With DFT-r2SCAN, we obtain for cubic LiInBi (No. 216) an E_form of -0.2 eV/atom.
Calculations on trigonal Bi₂Ga₂Se₅ (No. 164) with r2SCAN+D4 yield an E_form of -0.5 eV/atom.
Calculations on hexagonal Li₆BeAlSi (No. 187) with DFT-r2SCAN yield an E_form of -0.1 eV/atom.
Calculations on cubic V₁₄OsSb (No. 221) with DFT-r2SCAN yield an E_form of -0.1 eV/atom.
With DFT-r2SCAN, we obtain for cubic Ca₃Y₂Ti₃O₁₂ (No. 230) an E_form of -3.5 eV/atom.
Calculations on Li3B2C4 (P-6m2) with DFT-r2SCAN yield an E_form of -0.2 eV/atom.
Calculations on β-BaZn₂As₂ with r2SCAN+rVV10 yield an E_form of -0.8 eV/atom.
Calculations on tetragonal Li₂Au (No. 140) with DFT-r2SCAN yield an E_form of -0.4 eV/atom.